Simulation summary

| compound | symmetry | system | theory | remark | result |
|---|---|---|---|---|---|
| Ti3TaRu3Co | P4mm, No. 99 | neutral vacancy on the Ti sublattice (VTi) (site 3 of 3), supercell of 32 atoms | r2SCAN meta-GGA | - | density of states within about 0.4 eV of the Fermi level 0.454 states/eV per atom; spin polarisation near the Fermi level 35.02 %; net spin moment of the cell 5.582 μB; largest spin moment on one atom 1.570 μB |
| Pd3NiSe4 | P42/m | Cr substituting for Pd (site 1 of 2), 1 in 12 | r2SCAN meta-GGA | doubtful: the average over energy may be far from the value at the Fermi level itself, and can even change the other way | density of states within about 0.4 eV of the Fermi level 0.519 states/eV per atom; spin polarisation near the Fermi level 5.81 % |
| LaScNi4 | F-43m, No. 216 | substitutional Ta impurity at the Sc site (TaSc), site fraction 1/4 | r2SCAN meta-GGA | - | density of states within about 0.4 eV of the Fermi level 0.768 states/eV per atom |
| Heusler TiCo2Al | - | substitutional vanadium impurity at the Co site, site fraction 1/16 | r2SCAN meta-GGA | doubtful | density of states within about 0.4 eV of the Fermi level 0.303 states/eV per atom; spin polarisation near the Fermi level 72.12 %; net spin moment of the cell 10 μB; largest spin moment on one atom 1.960 μB |